CaV(PO4)2 (C2/m, #12) | r2SCAN+U | computed band gap 1.58 eV
barium tantalum niobium oxide BaTa2Nb2O6 (P4/mmm, #123), (0 0 1)-oriented surface | r2SCAN | surface energy σ 1.20 J/m²